DFT results

rhombohedral Sr2Pd2Zn15 (R-3m, No. 166) by r2SCAN meta-GGA -> electrical resistivity due to phonon scattering at 300 K along the least resistive direction 17.18 μΩ-cm, ratio of the resistivity along the least conductive direction to that along the most conductive 1.94, phonon contribution to the resistivity at 77 K (Ziman formula, r2SCAN meta-GGA) 4.81 μΩ-cm, temperature coefficient of the phonon-limited resistivity at 300 K in r2SCAN 0.350 % per K, Drude relaxation time at 300 K (r2SCAN) 11.3 fs, Drude plasma frequency calculated with r2SCAN 4.14 eV
trigonal LiHf3Te6 (P-3m1, No. 164) by DFT (PBEsol) -> electrical resistivity due to phonon scattering at 300 K along the least resistive direction 53.86 μΩ-cm, ratio of the resistivity along the least conductive direction to that along the most conductive 12.49, resistivity due to phonon scattering at 77 K, calculated with Ziman's formula 17.34 μΩ-cm, phonon-limited TCR at 300 K 0.341 % per K, τ_Drude(300 K) 6.8 fs, ħω_p (PBEsol) 3.03 eV
orthorhombic CaPdGa (Pnma, No. 62) by r2SCAN meta-GGA -> electrical resistivity due to phonon scattering at 300 K along the least resistive direction 25.12 μΩ-cm
Y3C (C2/m), spin-orbit: if heavy by r2SCAN meta-GGA -> electrical resistivity due to phonon scattering at 300 K along the least resistive direction 120.93 μΩ-cm, ratio of the resistivity along the least conductive direction to that along the most conductive 2.01, phonon-limited resistivity at 77 K from the Ziman formula (r2SCAN, including any spin-orbit correction) 20.32 μΩ-cm, r2SCAN phonon-limited temperature coefficient of resistivity α at 300 K with any correction for spin-orbit coupling 0.388 % per K, Drude relaxation time at 300 K (r2SCAN, with any spin-orbit correction) 6.2 fs, Drude plasma frequency from r2SCAN, SOC-corrected where applicable 2.26 eV
BaCu2Ga (R-3m) by r2SCAN meta-GGA -> electrical resistivity due to phonon scattering at 300 K along the least resistive direction 15.57 μΩ-cm
orthorhombic Sc3As2Se (Pmmn, No. 59), spin-orbit: if heavy by r2SCAN meta-GGA -> electrical resistivity due to phonon scattering at 300 K along the least resistive direction 19.07 μΩ-cm, ratio of the resistivity along the least conductive direction to that along the most conductive 1.39, phonon-limited resistivity at 77 K from the Ziman formula (r2SCAN, including any spin-orbit correction) 2.58 μΩ-cm, r2SCAN phonon-limited temperature coefficient of resistivity α at 300 K with any correction for spin-orbit coupling 0.379 % per K, Drude relaxation time at 300 K (r2SCAN, with any spin-orbit correction) 15.1 fs, Drude plasma frequency from r2SCAN, SOC-corrected where applicable 3.80 eV
cubic ordered Hf0.25Zr0.75N (Pm-3m, No. 221) by DFT (PBEsol) -> electrical resistivity due to phonon scattering at 300 K along the least resistive direction 10.85 μΩ-cm, ratio of the resistivity along the least conductive direction to that along the most conductive 1.00, resistivity due to phonon scattering at 77 K, calculated with Ziman's formula 0.99 μΩ-cm, phonon-limited TCR at 300 K 0.434 % per K, τ_Drude(300 K) 5.7 fs, ħω_p (PBEsol) 8.93 eV
BaCu2Ge (Pmmn) by r2SCAN meta-GGA -> electrical resistivity due to phonon scattering at 300 K along the least resistive direction 19.61 μΩ-cm
rhombohedral Fe8Al (R-3, No. 148) by DFT (PBEsol) -> electrical resistivity due to phonon scattering at 300 K along the least resistive direction 16.41 μΩ-cm, average phonon-limited current spin polarization 58 %, absolute value of the average spin polarisation of the phonon-limited current 58 %, maximum current spin polarization in any direction (electron–phonon scattering only) 64 %
orthorhombic LuHf5Si4 (Amm2, No. 38) by r2SCAN meta-GGA -> electrical resistivity due to phonon scattering at 300 K along the least resistive direction 47.82 μΩ-cm, ratio of the resistivity along the least conductive direction to that along the most conductive 1.14, phonon contribution to the resistivity at 77 K (Ziman formula, r2SCAN meta-GGA) 8.90 μΩ-cm, temperature coefficient of the phonon-limited resistivity at 300 K in r2SCAN 0.364 % per K, Drude relaxation time at 300 K (r2SCAN) 9.4 fs, Drude plasma frequency calculated with r2SCAN 3.17 eV
rhombohedral ordered YSe0.8S0.2 (R-3m, No. 166) by DFT (PBEsol) -> electrical resistivity due to phonon scattering at 300 K along the least resistive direction 32.86 μΩ-cm, ratio of the resistivity along the least conductive direction to that along the most conductive 1.22, resistivity due to phonon scattering at 77 K, calculated with Ziman's formula 6.67 μΩ-cm, phonon-limited TCR at 300 K 0.350 % per K, τ_Drude(300 K) 5.0 fs, ħω_p (PBEsol) 5.28 eV
Sc5Zr3N8 (R-3m) by r2SCAN meta-GGA -> electrical resistivity due to phonon scattering at 300 K along the least resistive direction 11.73 μΩ-cm
rhombohedral Sc2BiSe (R-3m, No. 166) by r2SCAN meta-GGA -> electrical resistivity due to phonon scattering at 300 K along the least resistive direction 39.27 μΩ-cm
Mg2Ga5 (I4/mmm) by r2SCAN meta-GGA -> electrical resistivity due to phonon scattering at 300 K along the least resistive direction 13.74 μΩ-cm
monoclinic YZrNi2 (P21/m, No. 11) by r2SCAN meta-GGA -> electrical resistivity due to phonon scattering at 300 K along the least resistive direction 36.16 μΩ-cm
tetragonal CaCo2Si2 (I4/mmm, No. 139) by r2SCAN meta-GGA -> electrical resistivity due to phonon scattering at 300 K along the least resistive direction 8.41 μΩ-cm
La4GeS3 (I4/mmm) by r2SCAN meta-GGA -> electrical resistivity due to phonon scattering at 300 K along the least resistive direction 23.43 μΩ-cm
orthorhombic LiMg3Zn (Cmcm, No. 63) by r2SCAN meta-GGA -> electrical resistivity due to phonon scattering at 300 K along the least resistive direction 6.38 μΩ-cm
ScMg8 (I4/mmm) by r2SCAN meta-GGA -> electrical resistivity due to phonon scattering at 300 K along the least resistive direction 9.16 μΩ-cm
LaRh6Si4 (P-6m2) by DFT (PBEsol) -> electrical resistivity due to phonon scattering at 300 K along the least resistive direction 17.81 μΩ-cm, ratio of the resistivity along the least conductive direction to that along the most conductive 1.36, resistivity due to phonon scattering at 77 K, calculated with Ziman's formula 2.70 μΩ-cm, phonon-limited TCR at 300 K 0.383 % per K, τ_Drude(300 K) 20.2 fs, ħω_p (PBEsol) 3.34 eV
Ca3Ni6RuB2 (Cm), spin-orbit: if heavy by r2SCAN meta-GGA -> electrical resistivity due to phonon scattering at 300 K along the least resistive direction 46.72 μΩ-cm, ratio of the resistivity along the least conductive direction to that along the most conductive 1.52, phonon-limited resistivity at 77 K from the Ziman formula (r2SCAN, including any spin-orbit correction) 7.98 μΩ-cm, r2SCAN phonon-limited temperature coefficient of resistivity α at 300 K with any correction for spin-orbit coupling 0.383 % per K, Drude relaxation time at 300 K (r2SCAN, with any spin-orbit correction) 11.7 fs, Drude plasma frequency from r2SCAN, SOC-corrected where applicable 2.67 eV
tetragonal Sc4TiN5 (I4/mmm, No. 139) by DFT (PBEsol) -> electrical resistivity due to phonon scattering at 300 K along the least resistive direction 21.48 μΩ-cm, ratio of the resistivity along the least conductive direction to that along the most conductive 1.64, resistivity due to phonon scattering at 77 K, calculated with Ziman's formula 1.67 μΩ-cm, phonon-limited TCR at 300 K 0.462 % per K, τ_Drude(300 K) 14.0 fs, ħω_p (PBEsol) 3.76 eV
orthorhombic CaPb6Sn2 (Immm, No. 71) by DFT (PBEsol) -> electrical resistivity due to phonon scattering at 300 K along the least resistive direction 56.37 μΩ-cm, ratio of the resistivity along the least conductive direction to that along the most conductive 1.43, resistivity due to phonon scattering at 77 K, calculated with Ziman's formula 16.02 μΩ-cm, phonon-limited TCR at 300 K 0.336 % per K, τ_Drude(300 K) 2.7 fs, ħω_p (PBEsol) 5.26 eV
zirconium carbosulfide MAX phase (P63/mmc, No. 194) by r2SCAN meta-GGA -> electrical resistivity due to phonon scattering at 300 K along the least resistive direction 13.27 μΩ-cm
orthorhombic Nb3B3C (Cmcm, No. 63) by r2SCAN meta-GGA -> electrical resistivity due to phonon scattering at 300 K along the least resistive direction 23.66 μΩ-cm
Zr2NbSi2 (P4/mbm), spin-orbit: if heavy by r2SCAN meta-GGA -> electrical resistivity due to phonon scattering at 300 K along the least resistive direction 13.88 μΩ-cm, ratio of the resistivity along the least conductive direction to that along the most conductive 1.14, phonon-limited resistivity at 77 K from the Ziman formula (r2SCAN, including any spin-orbit correction) 1.55 μΩ-cm, r2SCAN phonon-limited temperature coefficient of resistivity α at 300 K with any correction for spin-orbit coupling 0.390 % per K, Drude relaxation time at 300 K (r2SCAN, with any spin-orbit correction) 25.3 fs, Drude plasma frequency from r2SCAN, SOC-corrected where applicable 3.66 eV
tetragonal CaZr2Rh3 (P4/mmm, No. 123) by r2SCAN meta-GGA -> electrical resistivity due to phonon scattering at 300 K along the least resistive direction 12.60 μΩ-cm
Sc2NS (P63/mmc) by DFT (PBEsol) -> electrical resistivity due to phonon scattering at 300 K along the least resistive direction 14.66 μΩ-cm, ratio of the resistivity along the least conductive direction to that along the most conductive 10.36, resistivity due to phonon scattering at 77 K, calculated with Ziman's formula 1.00 μΩ-cm, phonon-limited TCR at 300 K 0.456 % per K, τ_Drude(300 K) 15.3 fs, ħω_p (PBEsol) 3.91 eV
orthorhombic SrPdCu (Imma, No. 74) by r2SCAN meta-GGA -> electrical resistivity due to phonon scattering at 300 K along the least resistive direction 12.72 μΩ-cm
B2 MgAg (Pm-3m) by DFT (PBEsol) -> electrical resistivity due to phonon scattering at 300 K along the least resistive direction 3.74 μΩ-cm, ratio of the resistivity along the least conductive direction to that along the most conductive 1.00, resistivity due to phonon scattering at 77 K, calculated with Ziman's formula 0.73 μΩ-cm, phonon-limited TCR at 300 K 0.352 % per K, τ_Drude(300 K) 18.0 fs, ħω_p (PBEsol) 8.52 eV
tetragonal Li8CaZn4 (I4/mmm, No. 139) by DFT (PBEsol) -> electrical resistivity due to phonon scattering at 300 K along the least resistive direction 8.19 μΩ-cm, ratio of the resistivity along the least conductive direction to that along the most conductive 2.80, resistivity due to phonon scattering at 77 K, calculated with Ziman's formula 2.29 μΩ-cm, phonon-limited TCR at 300 K 0.370 % per K, τ_Drude(300 K) 9.8 fs, ħω_p (PBEsol) 5.91 eV
FeCo2 (I4/mmm) by DFT (PBEsol) -> electrical resistivity due to phonon scattering at 300 K along the least resistive direction 2.53 μΩ-cm, average phonon-limited current spin polarization 91 %, absolute value of the average spin polarisation of the phonon-limited current 91 %, maximum current spin polarization in any direction (electron–phonon scattering only) 93 %